Simulation summary

a free-standing (110) film of 8 cation layers cut from polar orthorhombic (Pca21) Hf0.5Zr0.5O2, polar axis c, Hf and Zr in alternate planes, with 1 × (O replaced by NH) on each face per 37 Å² cell | r2SCAN+rVV10 (remark: the same calculation in HSE06 missed its lab check; sensitive to the arrangement of H; the k-mesh can miss a band edge) | ionisation energy I from bulk Ev (mean of top and bottom faces) 6.04 eV
m-ZrO2 (-111) slab in vacuum (P21/c, 8 cation layers), O → 2 F substitution, 4 per 44 Å² on each side | one-shot HSE06 on r2SCAN+rVV10 orbitals and geometries (remark: this method missed its lab check; the k-mesh can miss a band edge) | ionisation energy I from bulk Ev (mean of top and bottom faces) 10.26 eV
a free-standing (101) film of 6 cation layers cut from tetragonal (P42/nmc) HfO2, indexed on a 3.6 × 3.6 × 5.2 Å cell, bare, doped with 2 N for O and 1 O vacancy per 45 Å² cell, dopants in the outermost cation layer | one-shot HSE06 on r2SCAN+rVV10 orbitals and geometries (remark: not checked against measurements; the doped film is only metastable; the k-mesh can miss a band edge) | ionization energy of the surface near the dopants 6.88 eV | E_vac − E_VBM at the far surface 6.58 eV | EA (surface nearest the dopants) 2.19 eV | electron affinity of the far surface 1.88 eV | theoretical bandgap (counting any surface states) 4.7 eV